Relaxed structures from a DFT study of a Ge vacancy near the interface of SiO2 on Ge(001)

They can include metastable forms and reference structures, such as a clean host or a free molecule. Learned potentials proposed many of the starting structures, and made any amorphous part.

A periodic cell (Ge95H4O71Si30, charge -1, net moment 1 μB), relaxed in r2SCAN:
200
Lattice="11.3532 0 0 0 11.3532 0 -0.0758 -0.4005 28.642" pbc="T T T"
O 5.648 0.005 0.358
O 11.321 5.862 0.367
Ge 9.792 10.224 0.6
Ge 6.916 6.961 0.739
Ge 10.273 4.522 0.878
Ge 1.962 1.951 1.02
Ge 3.602 3.815 1.002
Ge 4.49 10.186 0.999
Ge 6.686 1.224 1.129
Ge 1.125 6.921 1.2
Ge 8.407 5.597 2.136
Ge 11.145 8.726 2.152
Ge 8.43 0.014 2.292
Ge 2.83 0.079 2.331
Ge 0.037 2.86 2.267
Ge 5.622 8.45 2.251
Ge 5.412 2.874 2.354
Ge 2.682 5.564 2.445
Ge 9.872 1.468 3.648
Ge 6.983 4.264 3.643
Ge 9.78 7.169 3.569
Ge 1.301 10.004 3.635
Ge 4.16 7.082 3.685
Ge 7.048 9.882 3.701
Ge 4.166 1.424 3.865
Ge 1.284 4.227 3.879
Ge 5.632 -0.017 5.144
Ge 11.268 0.058 5.106
Ge 8.419 2.871 5.071
Ge 5.605 5.702 5.106
Ge 11.19 5.762 5.088
Ge 8.437 8.501 5.131
Ge 2.72 8.554 5.055
Ge 2.727 2.837 5.256
Ge 7.035 1.446 6.533
Ge 9.79 4.335 6.51
Ge 6.99 7.125 6.548
Ge 1.297 7.157 6.506
Ge 4.13 9.967 6.517
Ge 9.844 9.97 6.523
Ge 1.27 1.454 6.614
Ge 4.183 4.303 6.561
Ge 2.74 5.752 7.93
Ge 5.577 8.581 7.927
Ge 2.714 0.033 7.968
Ge 8.438 0.044 7.963
Ge 5.594 2.863 7.958
Ge 11.196 2.933 7.969
Ge 8.4 5.72 7.973
Ge 11.254 8.569 7.961
Ge 4.15 7.205 9.335
Ge 4.154 1.454 9.372
Ge 9.804 1.495 9.405
Ge 1.312 4.343 9.36
Ge 7.002 4.294 9.383
Ge 9.815 7.153 9.393
Ge 1.274 10.007 9.392
Ge 6.981 10.003 9.381
Ge 5.601 5.798 10.709
Ge 5.476 -0.032 10.832
Ge 11.281 0.153 10.836
Ge 2.687 2.858 10.762
Ge 11.257 5.755 10.816
Ge 8.419 8.62 10.821
Ge 2.796 8.683 10.758
Ge 8.342 2.852 10.861
Ge 4.147 4.389 12.02
Ge 1.328 7.325 12.123
Ge 9.87 4.232 12.197
Ge 6.961 7.213 12.208
Ge 1.535 1.304 12.329
Ge 6.847 1.413 12.273
Ge 9.777 10.128 12.259
Ge 3.907 10.177 12.385
Ge 2.716 5.802 13.397
Ge 8.498 5.779 13.523
Ge 11.297 2.727 13.637
Ge 5.434 2.994 13.562
Ge 5.404 8.585 13.639
Ge 0.047 8.855 13.606
Ge 8.251 0.044 13.789
Ge 1.461 4.273 14.807
Ge 7.062 4.307 14.846
Ge 10.063 7.184 14.843
Ge 4.048 7.064 15.042
Ge 9.816 1.375 15.174
Ge 6.76 9.889 15.197
Ge 3.527 2.968 15.271
Ge 1.307 10.027 15.597
Ge 5.365 5.313 16.223
Ge 0.519 6.143 16.195
Ge 8.541 8.47 16.242
Ge 2.857 0.82 16.299
Ge 8.692 3.21 16.284
Ge 2.249 7.923 16.475
O 4.247 3.967 16.592
H 9.722 4.296 16.588
Ge 10.69 10.938 16.738
Ge 5.13 -0.144 16.753
O 9.427 9.748 17.074
O 6.033 1.352 17.168
O 8.206 7.283 17.534
O 6.13 5.596 17.801
O 11.132 5.768 17.774
O 2.323 1.662 17.85
O 8.124 2.768 17.91
H 2.683 8 17.939
O 5.838 8.155 18.07
O 10.955 0.014 18.447
Si 7.018 1.712 18.406
Si 6.866 6.922 18.354
O 4.746 10.49 18.36
O 1.538 4.128 18.746
O 7.695 0.338 18.921
Si 2.37 2.754 19.043
Si 0.431 5.245 19.154
Si 5.314 9.222 19.162
O 3.867 3.201 19.438
O 6.29 2.324 19.698
O 0.18 9.101 19.727
Si 10.65 10.464 19.755
O 1.042 6.567 19.913
O 7.183 6.792 19.95
O 9.154 9.883 19.974
O 10.623 4.587 20.06
O 4.223 8.479 20.072
O 6.526 9.637 20.131
Si 7.76 10.656 20.151
Si 5.192 3.294 20.325
O 1.751 2.113 20.412
O 5.661 4.823 20.416
Si 0.717 7.948 20.706
O 10.958 0.086 21.016
Si 6.898 5.624 21.043
O 8.202 4.679 21.136
O 9.577 2.422 21.164
Si 9.673 4.046 21.24
O 2.029 8.588 21.412
Si 3.57 8.136 21.491
O 7.695 0.009 21.587
O 3.552 6.526 21.707
O 1.825 4.345 21.793
Si 1.668 2.702 21.916
O 5.014 2.864 21.872
Si 10.454 1.293 21.958
O 11.106 7.595 21.974
O 6.478 6.153 22.535
O 0.346 2.095 22.585
Si 2.672 5.497 22.6
O 10.345 4.472 22.663
O 4.325 8.957 22.662
O 2.804 2.228 22.954
Si 8.072 0.213 23.131
O 9.62 0.659 23.195
Si 4.133 3.109 23.196
O 3.731 4.654 23.49
O 1.656 6.404 23.469
Si 0.313 7.327 23.481
O 4.942 0.019 23.746
O 7.146 1.415 23.669
O 8.297 5.17 24.048
Si 4.396 9.871 23.998
O 7.789 10.246 24.024
Si 9.893 5.057 24.094
Si 7.049 6.172 24.062
O 0.605 8.744 24.201
O 10.55 6.518 24.312
O 7.534 7.675 24.386
Si 5.772 1.194 24.481
O 4.927 2.561 24.464
O 2.909 10.039 24.584
Si 7.123 9.119 24.972
O 5.499 9.209 24.994
O 6.128 5.646 25.312
Si 1.591 9.425 25.277
O 10.252 4.117 25.364
O 6.15 0.936 26.039
O 8.352 2.442 26.133
O 0.794 10.565 26.128
O 2.12 8.272 26.283
O 7.712 9.27 26.477
Si 9.244 3.726 26.575
H 9.83 7.905 26.71
Si 6.56 4.991 26.756
Si 6.955 2.07 26.88
O 6.069 3.447 26.909
O 8.196 4.96 26.871
Si 8.744 8.533 27.496
Si 0.781 10.917 27.725
O 10.017 3.36 27.934
Si 2.432 8.441 27.856
O 1.641 0.909 27.994
O 5.948 5.824 28.012
O 3.921 9.005 28.116
H 3.884 3.815 28.222
O 10.702 -0.239 28.446
O 7.342 1.585 28.354
O 1.415 9.585 28.45
O 8.033 7.485 28.471
O 2.173 7.032 28.562

A periodic cell (Ge95H4O71Si30), relaxed in r2SCAN:
200
Lattice="11.3532 0 0 0 11.3532 0 -0.0758 -0.4005 28.642" pbc="T T T"
O 0.03 5.706 0.392
O 5.683 11.219 0.42
Ge 9.83 10.126 0.656
Ge 6.961 6.891 0.81
Ge 10.306 4.395 0.907
Ge 6.724 1.137 1.082
Ge 2.037 1.857 1.129
Ge 3.678 3.71 1.081
Ge 4.538 10.056 1.09
Ge 1.172 6.806 1.188
Ge 8.478 5.509 2.182
Ge 11.201 8.6 2.183
Ge 0.094 2.761 2.329
Ge 8.476 11.303 2.31
Ge 5.498 2.756 2.402
Ge 5.692 8.351 2.354
Ge 2.899 11.318 2.42
Ge 2.747 5.484 2.473
Ge 9.864 7.05 3.633
Ge 9.942 1.353 3.698
Ge 7.07 4.15 3.692
Ge 1.366 9.862 3.686
Ge 4.231 6.96 3.756
Ge 7.136 9.801 3.756
Ge 4.271 1.302 3.933
Ge 1.363 4.135 3.924
Ge 8.507 2.752 5.131
Ge 2.793 8.423 5.125
Ge -0.009 -0.072 5.151
Ge 5.687 5.573 5.164
Ge 11.274 5.645 5.163
Ge 8.524 8.399 5.184
Ge 5.728 11.21 5.231
Ge 2.818 2.727 5.298
Ge 1.374 1.312 6.647
Ge 7.147 1.317 6.614
Ge 4.281 4.172 6.63
Ge 9.885 4.198 6.579
Ge 1.396 7.014 6.595
Ge 7.078 7.004 6.598
Ge 4.221 9.822 6.584
Ge 9.948 9.839 6.588
Ge 2.825 -0.098 8.026
Ge 8.562 -0.095 8.049
Ge 5.701 2.731 8.028
Ge 11.31 2.776 8.016
Ge 2.841 5.599 8.026
Ge 8.489 5.593 8.024
Ge 0.01 8.444 8.035
Ge 5.649 8.419 8.005
Ge 4.264 1.311 9.444
Ge 1.425 4.147 9.439
Ge 9.927 7.009 9.436
Ge 7.074 9.847 9.423
Ge 9.958 1.348 9.491
Ge 7.104 4.165 9.451
Ge 4.254 7.028 9.46
Ge 1.416 9.87 9.473
Ge 0.02 5.587 10.84
Ge 5.674 5.58 10.849
Ge 8.498 8.444 10.844
Ge 5.661 -0.107 10.889
Ge 0.084 -0.027 10.943
Ge 2.87 2.734 10.883
Ge 8.472 2.724 10.898
Ge 2.852 8.479 10.878
Ge 9.987 4.112 12.232
Ge 1.412 7.064 12.235
Ge 9.877 9.939 12.23
Ge 6.987 1.352 12.348
Ge 4.31 4.14 12.283
Ge 7.095 6.998 12.257
Ge 4.252 9.872 12.38
Ge 1.608 1.3 12.464
Ge 8.525 5.523 13.583
Ge 2.881 5.628 13.597
Ge -0.023 8.534 13.579
Ge 8.464 -0.032 13.724
Ge 0.054 2.71 13.716
Ge 5.67 8.4 13.715
Ge 5.421 2.602 13.893
Ge 3.074 -0.123 14.145
Ge 7.118 4.041 14.902
Ge 9.945 7.009 14.858
Ge 1.43 4.26 15.011
Ge 9.971 1.315 15.143
Ge 6.997 9.901 15.121
Ge 4.231 7 15.163
Ge 1.424 9.73 15.199
Ge 3.358 3.07 16.16
Ge 5.088 -0.194 16.282
Ge 5.689 5.37 16.32
Ge 0.422 6.162 16.257
Ge 8.684 8.54 16.314
Ge 8.733 2.974 16.378
Ge 2.291 7.823 16.448
Ge 11.089 10.937 16.516
O 9.969 9.607 16.819
O 4.348 4.336 16.891
H 9.67 4.012 16.994
O 5.587 1.3 17.14
O 8.045 2.085 17.749
O 2.591 2.43 17.671
O 6.768 5.658 17.724
O 4.555 10.2 17.709
O 10.819 6.013 17.761
O 8.239 7.875 17.869
H 2.533 8.123 17.922
O -0.038 -0.012 18.233
O 5.587 7.822 18.19
Si 6.574 1.832 18.338
Si 7.002 7.065 18.503
O 1.262 4.51 18.689
Si 5.124 9.217 18.866
O 5.967 3.176 18.961
Si 2.272 3.289 19.008
Si 0.114 5.542 19.171
O 8.886 10.749 19.272
Si 10.493 10.738 19.498
O 6.714 0.852 19.602
O 3.577 3.972 19.646
O 6.463 9.701 19.62
O 0.73 6.847 19.906
O 10.919 9.216 19.869
O 3.992 8.9 19.957
Si 7.479 10.865 20.048
Si 5.093 3.836 20.12
O 10.358 4.823 20.089
O 7.38 6.986 20.095
O 1.629 2.388 20.197
O 5.577 5.323 20.451
O 10.852 0.324 20.76
Si 0.405 8.187 20.761
O 9.483 2.569 21.17
Si 6.892 5.882 21.181
Si 9.529 4.183 21.318
O 8.023 4.739 21.302
Si 3.322 8.404 21.33
O 1.78 8.892 21.259
O 3.297 6.778 21.442
O 5.171 3.047 21.536
O 7.72 10.807 21.637
O 1.64 4.523 21.741
Si 10.415 1.416 21.848
Si 1.615 2.873 21.752
O 10.997 7.708 22.117
Si 2.609 5.669 22.411
O 0.359 2.16 22.456
O 2.896 2.398 22.6
O 4.109 9.078 22.578
O 10.268 4.549 22.719
O 6.48 6.38 22.679
Si 4.236 3.269 22.844
O 9.62 0.653 23.034
Si 8.104 0.102 23.066
O 3.811 4.819 23.102
O 7.139 1.356 23.388
O 1.699 6.53 23.439
O 4.857 0.118 23.564
Si 0.322 7.388 23.563
Si 4.324 9.984 23.904
O 5.018 2.708 24.122
Si 5.762 1.282 24.226
Si 9.887 5.11 24.184
O 8.298 5.301 24.16
Si 7.052 6.302 24.206
O 7.887 10.34 24.211
O 0.622 8.798 24.284
O 10.637 6.518 24.434
O 7.555 7.78 24.588
O 2.894 10.168 24.62
O 5.47 9.333 24.864
Si 7.079 9.241 25.073
Si 1.632 9.475 25.336
O 10.22 4.116 25.42
O 6.119 5.73 25.425
O 6.081 1.018 25.798
O 8.306 2.431 26.089
O 0.811 10.558 26.23
O 2.23 8.312 26.292
Si 9.208 3.679 26.611
H 9.664 7.992 26.631
O 7.536 9.38 26.635
Si 6.876 2.05 26.767
Si 6.536 4.974 26.822
O 6.009 3.435 26.852
O 8.168 4.905 26.958
Si 8.638 8.569 27.526
Si 0.833 10.856 27.829
Si 2.477 8.363 27.883
O 9.963 3.249 27.967
O 1.702 0.84 28.104
O 5.941 5.721 28.142
O 7.209 1.461 28.218
O 3.978 8.834 28.233
H 3.956 3.663 28.289
O 2.129 6.922 28.488
O 7.991 7.457 28.479
O 1.485 9.51 28.514
O 10.764 -0.317 28.575

A periodic cell (Ge95H4O71Si30), relaxed in r2SCAN:
200
Lattice="11.3532 0 0 0 11.3532 0 -0.0758 -0.4005 28.642" pbc="T T T"
O 5.651 0.002 0.354
O 11.323 5.86 0.363
Ge 9.798 10.226 0.583
Ge 6.915 6.961 0.735
Ge 10.275 4.519 0.87
Ge 1.968 1.95 1.011
Ge 3.608 3.815 0.993
Ge 4.49 10.184 0.985
Ge 6.691 1.22 1.12
Ge 1.128 6.92 1.19
Ge 8.41 5.596 2.127
Ge 11.147 8.724 2.14
Ge 5.618 8.447 2.241
Ge 8.433 0.007 2.28
Ge 2.832 0.076 2.322
Ge 0.041 2.855 2.255
Ge 5.414 2.87 2.346
Ge 2.684 5.561 2.435
Ge 9.876 1.463 3.631
Ge 6.987 4.261 3.63
Ge 9.782 7.168 3.554
Ge 1.303 9.999 3.623
Ge 4.159 7.08 3.672
Ge 7.045 9.879 3.686
Ge 4.168 1.422 3.855
Ge 1.285 4.222 3.866
Ge 2.721 8.548 5.047
Ge 5.636 -0.02 5.134
Ge 11.269 0.053 5.094
Ge 8.426 2.867 5.056
Ge 5.607 5.701 5.091
Ge 11.189 5.757 5.073
Ge 8.435 8.497 5.116
Ge 2.729 2.835 5.246
Ge 7.043 1.446 6.517
Ge 4.188 4.305 6.545
Ge 9.792 4.332 6.497
Ge 1.295 7.146 6.491
Ge 6.994 7.119 6.534
Ge 4.133 9.964 6.503
Ge 9.84 9.965 6.503
Ge 1.274 1.449 6.599
Ge 5.611 2.874 7.936
Ge 2.739 5.742 7.924
Ge 5.579 8.577 7.916
Ge 11.241 8.554 7.936
Ge 2.718 0.029 7.958
Ge 8.441 0.04 7.953
Ge 11.199 2.926 7.958
Ge 8.403 5.716 7.966
Ge 4.171 1.462 9.336
Ge 4.161 7.193 9.318
Ge 9.802 1.498 9.393
Ge 1.305 4.335 9.353
Ge 7.01 4.295 9.379
Ge 9.814 7.146 9.386
Ge 1.262 9.99 9.354
Ge 6.99 9.989 9.367
Ge 2.723 2.863 10.748
Ge 5.601 5.796 10.713
Ge 2.762 8.657 10.729
Ge 5.506 0.004 10.806
Ge 11.262 0.111 10.815
Ge 11.259 5.75 10.817
Ge 8.419 8.614 10.825
Ge 8.349 2.849 10.866
Ge 4.155 4.393 12.034
Ge 1.32 7.317 12.134
Ge 1.529 1.292 12.245
Ge 9.893 4.214 12.193
Ge 6.941 7.228 12.206
Ge 6.856 1.424 12.287
Ge 9.772 10.114 12.274
Ge 3.914 10.178 12.271
Ge 2.715 5.801 13.403
Ge 8.499 5.776 13.538
Ge 5.44 3 13.577
Ge 0.048 8.85 13.621
Ge -0.016 2.692 13.675
Ge 5.37 8.628 13.673
Ge 8.254 0.045 13.799
Ge 1.477 4.276 14.829
Ge 7.069 4.307 14.861
Ge 10.062 7.182 14.856
Ge 4.032 7.071 15.051
Ge 9.822 1.367 15.188
Ge 6.753 9.914 15.221
Ge 3.536 2.973 15.295
Ge 1.3 10.026 15.614
Ge 5.375 5.327 16.234
Ge 0.511 6.141 16.215
Ge 8.531 8.467 16.247
Ge 2.855 0.824 16.323
Ge 8.703 3.214 16.3
Ge 2.241 7.921 16.498
O 4.254 3.984 16.601
H 9.733 4.301 16.597
Ge 5.13 -0.129 16.787
Ge 10.683 10.933 16.76
O 9.403 9.759 17.07
O 6.029 1.371 17.182
O 8.206 7.276 17.532
O 6.123 5.614 17.811
O 11.123 5.752 17.781
O 2.314 1.666 17.858
O 8.14 2.758 17.917
H 2.684 8.004 17.958
O 5.855 8.178 18.077
Si 7.022 1.716 18.423
Si 6.869 6.935 18.369
O 4.742 10.497 18.381
O 10.947 0.014 18.459
O 1.543 4.131 18.751
O 7.681 0.332 18.924
Si 2.372 2.757 19.059
Si 0.43 5.24 19.168
Si 5.315 9.227 19.182
O 3.876 3.192 19.435
O 6.302 2.339 19.711
O 0.175 9.101 19.727
Si 10.645 10.463 19.773
O 1.038 6.571 19.908
O 7.187 6.799 19.958
O 9.147 9.883 19.975
O 10.623 4.578 20.066
O 4.221 8.466 20.071
O 6.519 9.644 20.157
Si 7.757 10.66 20.165
Si 5.193 3.302 20.335
O 1.753 2.114 20.423
O 5.66 4.832 20.412
Si 0.714 7.949 20.709
O 10.954 0.085 21.029
Si 6.898 5.626 21.049
O 8.2 4.68 21.135
O 9.574 2.42 21.174
Si 9.669 4.044 21.249
O 2.027 8.59 21.409
Si 3.567 8.134 21.496
O 7.705 0.024 21.593
O 3.547 6.525 21.715
O 1.824 4.346 21.799
Si 1.668 2.704 21.929
O 5.01 2.877 21.88
Si 10.452 1.294 21.973
O 11.102 7.593 21.973
O 6.474 6.152 22.539
O 0.345 2.096 22.594
Si 2.666 5.5 22.611
O 10.343 4.475 22.668
O 4.323 8.963 22.659
O 2.805 2.231 22.963
Si 8.073 0.217 23.143
O 9.621 0.661 23.212
Si 4.131 3.116 23.208
O 3.725 4.658 23.504
O 1.648 6.407 23.474
Si 0.305 7.33 23.483
O 4.938 0.022 23.749
O 7.144 1.417 23.679
Si 4.393 9.874 23.998
O 7.785 10.243 24.024
Si 9.889 5.06 24.098
O 8.292 5.166 24.052
Si 7.046 6.169 24.067
O 0.596 8.75 24.197
O 10.54 6.524 24.314
O 7.53 7.672 24.391
Si 5.769 1.195 24.487
O 4.928 2.565 24.473
O 2.904 10.04 24.583
Si 7.116 9.118 24.97
O 5.494 9.21 24.994
O 6.124 5.643 25.316
Si 1.585 9.428 25.271
O 10.252 4.123 25.369
O 6.146 0.936 26.046
O 8.347 2.446 26.131
O 0.79 10.566 26.127
O 2.111 8.272 26.278
O 7.707 9.267 26.477
Si 9.241 3.728 26.574
H 9.818 7.881 26.705
Si 6.558 4.99 26.757
Si 6.954 2.071 26.88
O 6.068 3.448 26.922
O 8.194 4.962 26.88
Si 8.741 8.527 27.486
Si 0.785 10.919 27.721
Si 2.432 8.442 27.847
O 10.014 3.355 27.933
O 1.65 0.909 27.988
O 5.947 5.83 28.012
O 3.922 9.005 28.105
H 3.893 3.816 28.215
O 7.349 1.585 28.354
O 1.419 9.586 28.449
O 10.713 -0.23 28.456
O 8.034 7.508 28.497
O 2.179 7.033 28.56

A periodic cell (Ge95H4O71Si30, charge +1, net moment 1 μB), relaxed in r2SCAN:
200
Lattice="11.3532 0 0 0 11.3532 0 -0.0758 -0.4005 28.642" pbc="T T T"
O 0.036 5.699 0.397
O 5.678 11.218 0.42
Ge 9.842 10.129 0.627
Ge 6.956 6.887 0.807
Ge 10.308 4.389 0.898
Ge 6.728 1.131 1.071
Ge 2.047 1.857 1.115
Ge 3.691 3.711 1.07
Ge 4.538 10.048 1.08
Ge 1.177 6.804 1.18
Ge 8.479 5.508 2.187
Ge 11.198 8.6 2.179
Ge 0.097 2.75 2.327
Ge 8.484 11.288 2.3
Ge 5.503 2.754 2.402
Ge 5.69 8.342 2.361
Ge 2.896 11.313 2.417
Ge 2.755 5.479 2.469
Ge 9.863 7.051 3.624
Ge 9.94 1.345 3.687
Ge 7.074 4.146 3.688
Ge 7.138 9.797 3.745
Ge 1.364 9.858 3.679
Ge 4.229 6.957 3.755
Ge 4.271 1.297 3.923
Ge 1.362 4.134 3.911
Ge 8.51 2.747 5.135
Ge 2.792 8.422 5.131
Ge 5.685 5.567 5.17
Ge 11.273 5.644 5.166
Ge 8.524 8.396 5.191
Ge 5.73 11.208 5.234
Ge -0.009 11.277 5.153
Ge 2.817 2.725 5.299
Ge 1.375 1.31 6.643
Ge 7.149 1.313 6.612
Ge 4.28 4.166 6.629
Ge 9.888 4.194 6.577
Ge 1.395 7.013 6.593
Ge 7.079 6.998 6.596
Ge 4.225 9.817 6.581
Ge 9.948 9.837 6.588
Ge 2.828 -0.102 8.031
Ge 5.701 2.726 8.036
Ge 11.312 2.773 8.025
Ge 2.841 5.596 8.033
Ge 8.493 5.587 8.033
Ge 0.01 8.441 8.045
Ge 5.651 8.415 8.015
Ge 8.563 -0.098 8.058
Ge 4.264 1.308 9.445
Ge 1.427 4.144 9.442
Ge 9.928 7.007 9.441
Ge 7.075 9.845 9.428
Ge 9.959 1.344 9.498
Ge 7.102 4.162 9.453
Ge 4.253 7.024 9.461
Ge 1.419 9.867 9.474
Ge 0.023 5.587 10.849
Ge 5.663 -0.107 10.899
Ge 2.869 2.728 10.893
Ge 8.473 2.724 10.908
Ge 5.676 5.576 10.861
Ge 8.5 8.442 10.854
Ge 2.854 8.477 10.889
Ge 0.088 -0.03 10.953
Ge 9.994 4.107 12.237
Ge 1.416 7.062 12.243
Ge 9.879 9.938 12.239
Ge 4.3 4.144 12.283
Ge 7.094 6.997 12.265
Ge 6.979 1.361 12.36
Ge 4.258 9.867 12.38
Ge 1.617 1.287 12.475
Ge 8.531 5.52 13.589
Ge 2.885 5.632 13.609
Ge -0.02 8.536 13.592
Ge 8.466 -0.028 13.733
Ge 0.061 2.706 13.723
Ge 5.674 8.398 13.725
Ge 5.417 2.622 13.905
Ge 3.091 -0.136 14.151
Ge 7.123 4.046 14.913
Ge 9.949 7.006 14.867
Ge 1.434 4.261 15.02
Ge 9.972 1.32 15.147
Ge 7.002 9.899 15.129
Ge 4.233 7.004 15.173
Ge 1.431 9.733 15.205
Ge 3.364 3.092 16.176
Ge 5.1 -0.201 16.3
Ge 5.701 5.381 16.335
Ge 0.423 6.162 16.27
Ge 8.689 8.537 16.324
Ge 8.739 2.98 16.394
Ge 2.293 7.824 16.463
Ge 11.094 10.944 16.528
O 9.985 9.602 16.799
O 4.359 4.351 16.906
H 9.677 4.018 17.008
O 5.595 1.302 17.135
O 2.602 2.431 17.669
O 6.789 5.667 17.726
O 4.556 10.2 17.718
O 8.049 2.082 17.752
O 10.817 6.002 17.765
O 8.253 7.885 17.882
H 2.544 8.122 17.936
O -0.042 -0.007 18.239
O 5.6 7.826 18.185
Si 6.577 1.83 18.344
Si 7.014 7.073 18.513
O 1.268 4.507 18.681
Si 5.126 9.212 18.876
O 5.968 3.175 18.959
Si 2.276 3.287 19.013
Si 0.117 5.532 19.177
O 8.884 10.739 19.267
Si 10.49 10.734 19.506
O 6.715 0.845 19.601
O 3.581 3.969 19.647
O 6.458 9.698 19.637
O 0.729 6.842 19.904
O 10.924 9.212 19.86
O 3.986 8.884 19.952
Si 5.098 3.837 20.122
O 10.366 4.803 20.089
O 7.387 6.992 20.102
Si 7.482 10.861 20.054
O 1.629 2.382 20.194
O 5.584 5.327 20.438
O 10.845 0.317 20.767
Si 0.404 8.182 20.759
O 9.479 2.561 21.181
Si 6.895 5.88 21.181
Si 9.531 4.176 21.321
O 8.028 4.739 21.296
Si 3.319 8.395 21.331
O 1.779 8.885 21.259
O 3.296 6.771 21.444
O 5.179 3.055 21.54
O 7.732 10.809 21.64
O 1.641 4.517 21.738
Si 1.618 2.866 21.751
Si 10.416 1.411 21.858
O 10.991 7.705 22.113
Si 2.605 5.664 22.414
O 0.363 2.155 22.456
O 2.902 2.392 22.594
O 4.11 9.075 22.572
O 10.27 4.548 22.72
O 6.477 6.372 22.677
Si 4.237 3.268 22.846
O 9.627 0.649 23.048
Si 8.11 0.1 23.073
O 3.807 4.816 23.108
O 7.143 1.353 23.393
O 1.691 6.525 23.437
O 4.861 0.114 23.561
Si 0.315 7.386 23.558
Si 4.324 9.982 23.898
O 5.02 2.705 24.124
Si 5.762 1.279 24.224
Si 9.886 5.111 24.183
O 8.295 5.29 24.163
Si 7.051 6.294 24.202
O 7.887 10.335 24.216
O 0.618 8.796 24.279
O 10.628 6.522 24.433
O 7.553 7.773 24.584
O 2.894 10.168 24.613
O 5.466 9.327 24.862
Si 7.075 9.233 25.066
Si 1.631 9.473 25.324
O 10.222 4.121 25.423
O 6.116 5.726 25.423
O 6.078 1.017 25.8
O 8.303 2.437 26.087
O 0.812 10.556 26.226
O 2.23 8.312 26.285
Si 9.206 3.684 26.606
H 9.642 7.938 26.628
O 7.529 9.362 26.633
Si 6.873 2.05 26.762
Si 6.535 4.973 26.817
O 6.008 3.436 26.863
O 8.168 4.909 26.967
Si 8.634 8.554 27.515
Si 0.845 10.857 27.82
Si 2.48 8.361 27.871
O 9.96 3.246 27.965
O 1.717 0.841 28.095
O 5.943 5.733 28.135
O 7.213 1.459 28.216
O 3.986 8.821 28.229
H 3.969 3.67 28.28
O 2.127 6.922 28.482
O 7.994 7.494 28.535
O 1.498 9.514 28.51
O 10.783 -0.308 28.581
